* Cu2Ta4O11 [C2/c], temperature: 300: HSE06 mean lattice thermal conductivity with one isotope of each element at 300 K by the Boltzmann equation in HSE06 2.56 W/(m K), share of the heat-carrying phonons' scattering that is by four-phonon collisions at 300 K by the Boltzmann equation in HSE06 15.0 %, free path beyond which half of the heat is carried at 300 K by the Boltzmann equation in HSE06 6.8 nm